r²SCAN + SOC run on CaMgGeO₄ in Pnma, free holes finished: absolute Seebeck coefficient S(T = 600 K) at doping level N = 1e+18 cm⁻³ = 802 μV/K, absolute Seebeck coefficient S(T = 600 K) at doping level N = 1e+19 cm⁻³ = 604 μV/K, absolute Seebeck coefficient S(T = 600 K) at doping level N = 1e+20 cm⁻³ = 406 μV/K, absolute Seebeck coefficient S(T = 600 K) at doping level N = 1e+21 cm⁻³ = 213 μV/K